* Cr2O(PO4) (#62): r2SCAN+U, from the elastic constants polycrystalline P-wave velocity VP 8.00 km s⁻¹, vt (polycrystal) 4.37 km s⁻¹, θD from the elastic constants Cij 649 K
* HgBeSe2 (#122): r2SCAN, from the elastic constants polycrystalline P-wave velocity VP 3.88 km s⁻¹, vt (polycrystal) 2.08 km s⁻¹, θD from the elastic constants Cij 243 K
* CsCuO2 (Cmcm): r2SCAN, from the elastic constants polycrystalline P-wave velocity VP 3.48 km s⁻¹, vt (polycrystal) 1.73 km s⁻¹, θD from the elastic constants Cij 178 K
* defect chalcopyrite zinc gallium selenide: r2SCAN, from the elastic constants polycrystalline P-wave velocity VP 3.99 km s⁻¹, vt (polycrystal) 2.33 km s⁻¹, θD from the elastic constants Cij 262 K
* tetragonal perovskite PbVO3: r2SCAN+U, from the elastic constants polycrystalline P-wave velocity VP 4.10 km s⁻¹, vt (polycrystal) 2.46 km s⁻¹, θD from the elastic constants Cij 323 K
* roterbärite (BiCuPdSe3): r2SCAN, from the elastic constants polycrystalline P-wave velocity VP 3.10 km s⁻¹, vt (polycrystal) 1.56 km s⁻¹, θD from the elastic constants Cij 181 K
* Cd2BeO3 (#36): r2SCAN, from the elastic constants polycrystalline P-wave velocity VP 5.48 km s⁻¹, vt (polycrystal) 2.55 km s⁻¹, θD from the elastic constants Cij 373 K
* Al2TeS2 (#109): r2SCAN, from the elastic constants polycrystalline P-wave velocity VP 4.42 km s⁻¹, vt (polycrystal) 2.69 km s⁻¹, θD from the elastic constants Cij 299 K